Calculations on the reaction Co(Me-amd)2(g) + 4 HCOOH(g) → Co(s) + 4 HCN(g) + 8 CO(g) + 11 H2(g) (Me-amd: N,N'-dimethylacetamidinate) with r2SCAN+rVV10//rev-vdW-DF2 (remark: this method missed its lab check, putting depositions too far uphill) yield an electronic energy of reaction of 18.05 eV, a Gibbs reaction energy at 200 °C, all gases at 1 bar each of 3.42 eV, a Gibbs reaction energy at 300 °C, all gases at 1 bar each of 0.98 eV and a Gibbs reaction energy at 400 °C, all gases at 1 bar each of -1.47 eV.
Calculations on oxygen vacancy in 1:2:4 amorphous Al-Sn-Zn oxide (Al:Sn:Zn cation ratio) (12 sampled sites that can trap electrons, Fermi level at the conduction band minimum) with HISS (remark: a learned potential made the glass; not checked against measurements) yield a percentage of sites whose stable charge state is 0 of 100 %.
With r²SCAN, we obtain for the O atom (of those within 4 Å) whose 1s level changes most at an O vacancy holding one H (charge +1) in amorphous phase of In-Ga-Zn-O with 1:3:6 cation stoichiometry (remark: such values missed their lab check; a learned potential made the glass; some sites include a lasting rearrangement of the glass) an average magnitude of C_Q = e²qQ/h for ¹⁷O over the 8 sites with a bonding environment of 1 Ga and 3 Zn of 3.20 MHz and a size of the quadrupole coupling C_Q of ¹⁷O, mean over the 3 sites where it's bonded to 1 In, 1 Ga and 2 Zn of 2.50 MHz.
With ωB97M-V//ωB97X-D3(BJ), we obtain for the reactant complex of the gas-phase abstraction Nb((CH3)3CN)(N(CH3)2)3 + OH → Nb(CH3C(CH2)(CH3)N)(N(CH3)2)3 + H2O (doublet) (remark: not checked against measurements) an enthalpy at 298 K with respect to the infinitely separated reactants of -200.5 kJ mol⁻¹.
Calculations on a Si atom (bonded to 4 O at 1.57 to 1.77 Å; 2.7 Å from the defect's centre; 5.1 Å into the amorphous SiO2 from the interface) at an O vacancy with added H (charge +3; 4.6 Å into the amorphous SiO2 from the interface) in a stack of SiO₂ on InGaZnO₄ (both amorphous, model 2) with HSE06 ΔSCF (remark: atoms' shifts narrowly missed their lab check; one small model of the interface; includes a wider rearrangement of the stack; atoms move off their sites; the passivant doesn't stay bonded at the defect; the frozen core made Si's shifts 12% too large in test molecules) yield a Si 2p chemical shift from the average binding energy in the bulk-like region of the amorphous SiO₂ in the absence of the defect of 2.30 eV.
Calculations on an O atom (bonded to 3 In and 1 Zn; 3.98 Å from the defect) at interstitial H (charge +1; as a hydroxyl; nearest metals Zn at 2.4 Å, In at 2.6 Å, In at 2.7 Å, In at 2.8 Å and In at 3.4 Å) in amorphous phase of In-Ga-Zn-O with 3:1:1 cation stoichiometry with HSE06 on r2SCAN geometries (remark: such values missed their lab check; a learned potential made the glass) yield an electric quadrupole coupling constant C_Q of the O-17 nucleus of -2.16 MHz.
Calculations on an In atom (bonded to 6 O; 2.86 Å from the defect) at interstitial H (charge -1; as H on metal; nearest metals In at 1.8 Å, Zn at 1.9 Å, Zn at 2.1 Å, In at 2.9 Å and In at 2.9 Å) in amorphous ternary oxide containing indium and zinc in a mole ratio of 1 to 2 with r²SCAN (remark: not checked against measurements; a learned potential made the glass; usually not the lowest form at this charge; without the cell's charged background, about 0.2 eV higher per unit of positive charge; with the core hole its sign may differ) yield an In 1s XPS binding energy shift (initial-state approximation) referenced to the mean of all In sites in the defect-free film of -0.37 eV and an initial-state In 1s core-level binding energy shift relative to the same atom in the defect-free structure of 0.05 eV.
Calculations on the [Bi(C₂H₄NO₂)(OH)(H₂O)₄]⁺ cation in water (capped trigonal prismatic, singlet, ligand bound by 1 amine N and 1 carboxyl O; ligand, in any protonation state: glycinate) with ωB97M-V/SMD//B3LYP-D4 with 12 explicit outer waters yield a Σq_IAO(outer H2O) of 0.02 e.